Calculated properties

Task: estimate the DD-RSH-CAM result for Pt on Dy's site in cubic Dy2O3 (on the 24d site with 6 O neighbours at a mean 2.28 Å) (remark: a further charge may be stable).
Answer: lowest stable defect charge state -3 e

Q: What does r2SCAN ΔSCF on HSE06 geometries give for an O atom (bonded to 1 H at 1.00 Å, 1 Ga at 2.02 Å and 2 In at 2.18 to 2.44 Å; bonded to the added H; 3.0 Å into the amorphous In3GaZn2O8 from the interface) at an O vacancy with added 2 H (charge +4; 2.1 Å into the amorphous In3GaZn2O8 from the interface) in a stack of a-HfO2/a-In3GaZn2O8 stack (remark: atoms' shifts narrowly missed their lab check; one small model of the interface; includes a wider rearrangement of the stack; the passivant doesn't stay bonded at the defect)?
A: The O 1s BE shift (reference: mean peak position inside the amorphous In3GaZn2O8, defect absent) is 2.47 eV.

Q: What does r2SCAN give for an O atom (bonded to 4 Zn; 3.96 Å from the defect) at interstitial H (charge -1; as a hydroxyl; nearest metals Zn at 2.4 Å, Zn at 2.5 Å, Zn at 2.5 Å, Ga at 2.5 Å and Zn at 2.9 Å) in amorphous phase of In-Ga-Zn-O with 1:1:2 cation stoichiometry (remark: such values missed their lab check; a learned potential made the glass; it may ionize in a larger cell; metals trap two of the electrons, and in HSE06 such forms are almost never as stable as charge +1)?
A: The oxygen-17 quadrupolar coupling C_Q is -1.96 MHz and the asymmetry parameter of the nuclear quadrupole interaction is 0.86.

Task: estimate the rev-vdW-DF2 result for the band of the skeletal bend at C bonded to three C and Ru (the 3rd highest in wavenumber of 3 such; 2 modes per cell) at the reacting site after the step Ru(dmbd)(CO)3 → Ru(dmbd)(CO)2* + CO* (dmbd = 2,3-dimethylbutadiene) on clean (110) surface of tungsten (cell area 1.1 nm²) (remark: not checked against measurements; the product may have lower forms).
Answer: IR intensity per cell with the field normal to the surface 1.1 km/mol

Q: What does r2SCAN give for Sb segregant at the Σ3 (111)[1-10] STGB in bcc Mo (solute coverage of one atom per 0.69 nm²) (remark: only its sign was checked against measurements)?
A: The Rice-Wang ΔW_sep per solute, most favorable free-surface site on either side of the fracture (< 0 embrittling) is -2.04 eV and the solute-induced change in work of separation, with the solute at its most stable site on either fracture surface is -0.48 J/m².

Task: estimate the ωB97M-V//ωB97X-D3(BJ) result for gaseous Mn(C2Me2)(CO) (name: (2-butyne)(carbonyl)manganese) (remark: not checked against measurements; spin-contaminated).
Answer: IE_ad 5.60 eV

Q: What does rev-vdW-DF2 give for solid Tl(diglyme)(hfac) (4 formula units per primitive unit cell of the Pnma molecular crystal) (remark: this method missed its lab check on differences between like compounds; this functional's sublimation energies depend on the pseudopotentials)?
A: The vibrationless sublimation energy Δ_subE at 0 K is 124.6 kJ/mol, the molar enthalpy of sublimation at T = 298 K is 120.0 kJ/mol, the static sublimation energy without molecular relaxation is 147.3 kJ/mol and the energy of the gas-phase optimised molecule relative to the isolated molecule in its crystal conformation is -22.7 kJ/mol.

Task: estimate the LAK on r2SCAN geometries result for an O atom (bonded to 2 Ga and 1 Zn at 1.85 to 1.88 Å) (the higher in coupling of 2 such) in amorphous Ga-Zn-O with Ga:Zn = 2:1 (non-defective cell, melt-quench realization 8) (remark: such values missed their lab check; a learned potential made the glass).
Answer: oxygen-17 quadrupolar coupling C_Q 5.05 MHz

Q: What does binary-encounter-Bethe (BEB) theory on G0W0 levels//ωB97X-D3(BJ) give for gaseous Mo(NtBu)2 (name: bis(tert-butylimido)molybdenum) (remark: not checked against measurements; a ground state's spin is unsure)?
A: The maximum total electron ionization cross section σ_max is 35.1 Å² and the electron energy at the peak of the ionisation cross section is 70 eV.

Q: What does DD-r2SCAN + one-dimensional multiphonon theory with HSE06 coupling give for the point defect C_{Si} in β-Si3N4 (μ_tot(q = 0) = 0 μB, μ_tot(q = -1) = 1 μB) (remark: one charge is never the lowest (negative U); the carrier changes its orbital on the way; from an extrapolated curve; such values missed their lab check badly, and real capture can be far faster)?
A: The electron trapping cross-section at 300 K, direct multiphonon mechanism, trap charge 0 before capture is 2.6e-14 cm².

Q: What does r2SCAN give for copper on the gallium sublattice at the Sb-core 90° Shockley partial dislocation in gallium antimonide (GaSb) [F-43m] (Burgers vector 1/6⟨112⟩, line along ⟨110⟩, glide plane (111), core structure: glide set, with the double-period reconstruction, one defect per 17.3 Å of line) (remark: this method missed its lab check in Si; includes the potential of a charged line, which depends on the cell)?
A: The dislocation binding energy of the defect with charge -2, positive if attractive is 0.82 eV.

Q: What does PBEsol give for the band of the Si-O stretch of OH bonded to Si (the lower in wavenumber of 2 such; one mode per cell) at the reacting site after the step Mg-O-H* + Hf(NMe2)4 → Mg-O-Hf(NMe2)3* + HNMe2 (earlier: MgCp2 binds at O-H and loses Cp as CpH, then H2O replaces the grafted group's Cp with OH, releasing CpH) on hydroxylated α-cristobalite SiO2(101) (single silanols, 4.9 OH/nm²) (cell area 1.6 nm²) (remark: the product may have lower forms)?
A: The average interatomic distance in the bonds that stretch is 1.639 Å.

Task: estimate the r2SCAN-D4/SMD//B3LYP-D4 result for hydrolytic cleavage of the silicon–oxygen bond of the SiO2 model compound SiF3-OSiH3 by H3O⁺ in aqueous acid (1 extra explicit H2O, etchant concentration 1 mol/L, stepwise via adduct) (remark: this method missed its lab check; with so few waters the barrier may be far off).
Answer: largest free energy barrier at 25 °C measured from the reactants or any preceding minimum 108.2 kJ/mol and log10 of the reaction rate per bond in 1/s from the Eyring equation at 25 °C with 1 M etchant -6.2

Task: estimate the harmonic transition-state theory on r2SCAN+rVV10//rev-vdW-DF2 result for the decomposition of Co(CO)3(NO)* to Co(CO)2(NO)* + CO* on H-covered Co/Si-terminated CoSi(100) at 12.8 H/nm² (surface cell area 1.17 nm²) (remark: the same calculation in rev-vdW-DF2 missed its lab check on clean surfaces' barriers; the layer rearranges into a higher form than its reference, and a lower one may exist; an adsorbed state may be short-lived; it may split as it lands; the barrier may be far too high, as the top wasn't joined to the reactant; no saddle, as the path falls straight to the products; the slab's lower magnetic state isn't used; may be too fast, as any rise to the separated fragments isn't counted).
Answer: log10 of the forward rate constant in s⁻¹ at 200 °C 10.0, log10 of the forward rate constant in s⁻¹ at 300 °C 10.4 and log10 of the forward rate constant in s⁻¹ at 400 °C 10.7

Task: estimate the LAK on r2SCAN geometries result for an In atom (bonded to 5 O; 3.60 Å from the defect) at interstitial H (charge -1; as H on metal; nearest metals In at 1.8 Å, In at 2.1 Å, Ga at 2.7 Å, In at 3.2 Å and Ga at 3.4 Å) in amorphous In-Ga-O with In:Ga = 1:1 (remark: such values missed their lab check, which had only other elements; a learned potential made the glass; usually not the lowest form at this charge; includes a lasting rearrangement of the glass).
Answer: C_Q(¹¹⁵In) 195 MHz

Task: estimate the LAK on r2SCAN geometries result for MgZnO2 (Pmc21) with Al replacing 6.25% of the Zn atoms, i.e. 1.3×10²¹ Al atoms per cm³ (ordered alloy, periodically repeated neutral dopants, lattice constants fixed at the undoped r2SCAN values, no SOC) (remark: the same calculation in HSE06 missed its lab check).
Answer: calculated shift in bandgap energy from the undoped to the doped crystal (host-like band edges) -0.009 eV

Task: estimate the HSE06 ΔSCF result for a Si atom (bonded to 1 H at 1.48 Å and 3 C at 1.87 to 1.90 Å; bonded to the added H; 0.7 Å into the 4H-SiC from the interface at the Si face (0001) of 4H-SiC) at an O vacancy with added 2 H (charge 0; 1.3 Å into the amorphous SiO2 from the interface at the Si face (0001) of 4H-SiC) in a stack of SiO2/4H-SiC structure (polar faces) after nitridation (remark: atoms' shifts narrowly missed their lab check; one small model of the interface; the frozen core made Si's shifts 12% too large in test molecules).
Answer: Si 2p CLS vs. the mean BE inside defect-free 4H-SiC -0.23 eV

Task: estimate the RPBE result for a Ga dangling bond with two Sb and one O back-bond near the Al2O3/Ga-terminated GaSb(001) interface (0.2 Å into the GaSb from interface 1, the upper cation-terminated (001) face of GaSb against Al2O3, total charge 0, reaction: Ga• + H2 → Ga-H + H) (remark: one path at one site in one model; not checked against measurements).
Answer: asymptotic reaction energy (separated reactants to separated products) 2.01 eV

Task: estimate the r2SCAN result for a nearest-neighbor Nb_{Ti}–Mg_{Ti} pair in antiferrodistortive SrTiO3 (net charge -1 e).
Answer: net Bader charge of one oxygen atom located 0.2 Å from the centre of the defect -1.33 e, O Bader charge averaged over 2 atoms located 2.7 Å from the center of the defect -1.33 e, O Bader charge averaged over 4 atoms located 2.8 Å from the center of the defect -1.33 e, O Bader charge averaged over 2 atoms located 2.9 Å from the center of the defect -1.32 e, net Bader charge of one oxygen atom located 3.9 Å from the centre of the defect -1.32 e and net Bader charge of one oxygen atom located 4.0 Å from the centre of the defect -1.32 e

Q: What does LDA give for polar Pca2₁ ZrO2 with cation-site fractions of 6.25% Ca and 6.25% W (no applied stress, one quasirandom Zr28Ca2W2O64 supercell, single-domain homogeneous reversal by way of the T phase (P4_2/nmc)) (remark: not checked against measurements)?
A: The ΔEsw (switching barrier) is 24.2 meV per formula unit, the energy difference between the reversed and initial states at fixed dopant positions is -7.9 meV per formula unit and the Ps along c (ΔP/2) is 55.6 μC/cm².

Task: estimate the r2SCAN+rVV10 result for the etch step (*Ge)(*GeH)2GeF + HF(g) + HF(g) → (*GeH)2GeF2 + *GeH + HF(g) (HF breaking the Ge-Ge back bond, with a second HF as the proton's relay) on Ge(110), with one H on each top Ge atom (1.36 nm² cell) (remark: this method missed its lab check on barriers; the relay never takes the proton).
Answer: E_act (adsorbed reactants → TS) 1.83 eV, TS energy relative to isolated reactants 0.90 eV and reverse activation barrier with respect to the adsorbed final state 1.34 eV

Task: estimate the rev-vdW-DF2 result for the CCHCH2CHCCHCHC* + O* → CCHCHCHCCHCHC* + OH* step on the (111) surface of Pt.
Answer: C-H separation at the saddle point for the dissociating bond 1.22 Å, H-O separation at the saddle point for the nascent bond 1.43 Å, magnitude of the TS imaginary frequency with the slab atoms held fixed 656 cm-1, Q_ads^TS (Bader, net) -0.80 e and ΔE_ZPE‡ for the forward reaction -0.13 eV

Task: estimate the RPBE on rescaled rev-vdW-DF2 geometries result for near-surface diffusion of N deeper into Al/Ir-terminated IrAl(110) (5.9 nitrogen adatoms per square nanometer (3 per cell), all left on the surface but the most weakly bound, which moves from its best surface site to its best buried site no deeper than 2.15 Å) (remark: not checked against measurements; the layer reconstructs the surface, and other reconstructions may be lower; metastable, as a structure with two adatoms bonded lies lower; a lower route may have been missed; the saddle leads to a state with another adatom moved).
Answer: overall electronic energy barrier (w/o ZPVE) 1.69 eV

Task: estimate the r2SCAN on HSE06 geometries result for a nearest-neighbor Y_{Hf}–N_{O} pair in ordered Hf0.5Zr0.5O2 [Pc] (polar orthorhombic phase, Hf and Zr in alternate (001) planes, charge +3, spin 1/2, on the O site with 2 Hf and 1 Zr at a mean 2.11 Å, about C1 symmetry, nucleus: N with 2 O at 1.33 to 1.35 Å, 2 Zr at 2.26 to 2.74 Å and 1 Y at 2.34 Å, part of the defect and with the most spin) (remark: in a test radical the isotropic part was over 25% off the all-electron value).
Answer: ¹⁴N isotropic hyperfine coupling constant 41.2 MHz and nitrogen-14 anisotropic hyperfine parameter (A∥ − a)/2 33.6 MHz